Computed values

Sr2SnTiO6 in I4/m, -1.5% biaxial strain in the (100) plane / PBEsol / low-frequency dielectric constant: 29.1
Mg2ZnO3 in Immm / PBEsol / low-frequency dielectric constant: 13.7
GaAlAs2 in P-4m2, lattice parameters set to GaAlP2 values / PBE / low-frequency dielectric constant: 12.0
10H-carborundum in P3m1, +2.4% biaxial strain parallel to (0001) / PBEsol / low-frequency dielectric constant: 10.9 [experimental value: unstrained SiC (phase not stated): static permittivity = 10.03]
Na3PaF8 in I4/mmm, +2.4% uniaxial strain along [001] / r²SCAN / low-frequency dielectric constant: 6.4
Ga3AlN4 in P3m1, +1% uniaxial strain parallel to [0001] / PBE / low-frequency dielectric constant: 10.3
sinoite (disilicon dinitride oxide), -1% uniaxial strain parallel to [001] / PBEsol / low-frequency dielectric constant: 6.2 [experimental value: unstrained Si2N2O (Cmc21): static permittivity = 4.8 (ceramic, at 10 GHz)]
chalcopyrite zinc silicon diarsenide in I-42d / PBEsol (remark: doubtful) / low-frequency dielectric constant: 14.6
SrMgSe2 in R-3m / PBEsol / low-frequency dielectric constant: 14.2
beta-Si3N4 in P63/m, at 5 GPa / PBEsol / low-frequency dielectric constant: 8.1 [experimental value: Si3N4 (β, P63/m) at ambient pressure: static permittivity = 7.9 (ceramic, 298 K)]
CuAu-ordered GaAlN2, -1.5% biaxial strain parallel to (110) / PBEsol / low-frequency dielectric constant: 9.2
Ga2Al3P5 in C2, lattice parameters set to Ga2Al3As5 values / PBEsol / low-frequency dielectric constant: 12.6
double perovskite strontium magnesium tungstate in I4/m, -1.2% biaxial strain parallel to (001) / PBE / low-frequency dielectric constant: 21.3
w-aluminium nitride / PBE+D3 / low-frequency dielectric constant: 8.6 [experimental value: static permittivity = 8.5 (2H)]
Y2CdS4 thiospinel / PBEsol (remark: doubtful) / low-frequency dielectric constant: 14.3
aluminum trichloride in C2/m, -0.75% biaxial strain parallel to (001) / PBE+D3(BJ) / low-frequency dielectric constant: 5.6
thallous fluoride in F-43m / PBE / low-frequency dielectric constant: 8.5
MgSiO3 in R3c / PBEsol / low-frequency dielectric constant: 12.9 [experimental value: MgSiO3 (enstatite, Pbca): static permittivity = 8.23 (natural mineral)]
AgBr in F-43m / PBE (remark: doubtful) / low-frequency dielectric constant: 7.6 [experimental value: AgBr (Fm-3m): static permittivity = 12.2 (293 K)]
Cs2SiF6 in Fm-3m / r²SCAN / low-frequency dielectric constant: 4.9
wurtzite BeS in P63mc / PBEsol / low-frequency dielectric constant: 7.2
wurtzite magnesia, +3% shear, axes [11-20] and [1-100] / PBEsol / low-frequency dielectric constant: 6.1 [experimental value: unstrained MgO (periclase, Fm-3m): static permittivity = 9.65 (at 1 MHz)]
MgCd2ZnS4 in Pm, +2.4% biaxial strain parallel to (001) / PBEsol / low-frequency dielectric constant: 9.0
α-hafnium nitride bromide, 4 GPa / PBE+D3(BJ) / low-frequency dielectric constant: 15.0
K5RbS6 in Amm2, -3% biaxial strain parallel to (100) / PBE / low-frequency dielectric constant: 5.7
LiGaMo2O8 in P-1, -3.6% biaxial strain in the (010) plane / r²SCAN / low-frequency dielectric constant: 10.2
Sc2O3 in R-3c / PBEsol / low-frequency dielectric constant: 20.4 [experimental value: Sc2O3 (phase not stated): static permittivity = 14 (single crystal, 298 K, 50 Hz to 50 kHz)]
B1 zinc(II) oxide, -1% biaxial strain parallel to (111) / PBE / low-frequency dielectric constant: 28.0 [experimental value: unstrained ZnO (P63mc): static permittivity = 9.26]
InAlO3 in R32 / PBEsol / low-frequency dielectric constant: 13.1
CdZn3SSe3 in R3m / PBEsol (remark: doubtful) / low-frequency dielectric constant: 10.4
Sn2S3Se in Cm / PBE+D3(BJ) (remark: doubtful) / low-frequency dielectric constant: 16.7
β-Ge3N4 in P63/m, -1.6% uniaxial strain along [0001] / PBE / low-frequency dielectric constant: 10.3 [experimental value: Ge3N4 (amorphous): static permittivity = 8 (CVD film)]